In2Al2AsSb3 (space group Pmm2) was studied in GGA-PBEsol, where its volume equals 30.0 Å³ per atom.
Within HISS, AgAt (space group F-43m, no. 216) is found to have a volume of 39.0 Å³ per atom.
Within mBEEF, intermetallic Rh3Cd (space group P6_3/mmc, no. 194) is found to have a formation energy of 0.11 eV per atom.
intermetallic SrPdMg (space group P-6m2, no. 187) was studied in BLYP, where its density of states within about 0.2 eV of the Fermi level equals 0.446 states/eV per atom and its mean Fermi velocity equals 6.275 10⁵ m/s.